Computed values

According to GGA-PBEsol, cristobalite-type BPO4 (remark: without LO-TO splitting) has a maximum zone-center phonon frequency (no LO-TO splitting) of 1098 cm⁻¹. At the GGA-PBEsol level, tetragonal Cu1 Nb5 (P4/mmm, #123) (remark: without LO-TO splitting) shows a maximum zone-center phonon frequency (no LO-TO splitting) of 230 cm⁻¹. At the HSE level, Ru2CoAl3 (P4/mmm) (remark: without LO-TO splitting) shows a maximum zone-center phonon frequency (no LO-TO splitting) of 408 cm⁻¹. At the PET-MAD-S 1.6 (machine-learned potential) level, tetragonal Ge7 Si1 (P-4m2, #115) (2 GPa) (remark: without LO-TO splitting) shows a maximum zone-center phonon frequency (no LO-TO splitting) of 396 cm⁻¹. According to r²SCAN, trigonal Al1 N2 Sc1 (P3m1, #156) ((0001) biaxial strain, ε = -0.8%) (remark: without LO-TO splitting) has a maximum zone-center phonon frequency (no LO-TO splitting) of 781 cm⁻¹. According to GGA-PBEsol, monoclinic Al1 Ga3 N3 Sb1 (Pm, #6) (remark: without LO-TO splitting) has a maximum zone-center phonon frequency (no LO-TO splitting) of 774 cm⁻¹. According to r²SCAN, β-Y2Si2O7 ((001) biaxial strain, ε = -2%) (remark: without LO-TO splitting) has a maximum zone-center phonon frequency (no LO-TO splitting) of 1114 cm⁻¹. At the HSE level, Ti3W3Ge2Si (P-62m) (remark: without LO-TO splitting) shows a maximum zone-center phonon frequency (no LO-TO splitting) of 478 cm⁻¹.